- thermal ALD growth of RuSi by alternating exposure of Ru/Si-terminated CsCl-type RuSi(110) to Ru3(CO)12 and then SiH3Cl, doses: 10 Pa for 2 s then 100 Pa for 10 s, with 5 s purges: a mean-field microkinetic model on optB88-vdW//rev-vdW-DF2 (worse than guessing on published processes) (remark: this model missed its lab check; growth from the precursor alone may be false; the model has no sink for the precursor's carbon, so any that stays limits growth; saturation is unsure, as dense layers rebuild the surface; unlimited, CVD-like growth from an endless supply of gas, off the film's composition) net Ru GPC at 300 °C 74000 atoms/nm², net Si GPC at 300 °C 18 atoms/nm²
- thermal ALD of Ru on Ru(0001) from Ru(C6H6)(tmm), then CH3CH2OH, doses: 10 Pa for 2 s then 100 Pa for 10 s, with 5 s purges, tmm: trimethylenemethane: a mean-field microkinetic model on r²SCAN+rVV10//rev-vdW-DF2 (worse than guessing on published processes) (remark: this model missed its lab check; the model has no sink for the precursor's carbon, so any that stays limits growth; no growth of Ru, with solid C favoured; that may be false, as this functional puts deposition too far uphill) net Ru GPC at 100 °C 0.00 atoms/nm², net Ru GPC at 200 °C 0.00 atoms/nm², net Ru GPC at 300 °C 0.00 atoms/nm², net Ru GPC at 400 °C 0.00 atoms/nm²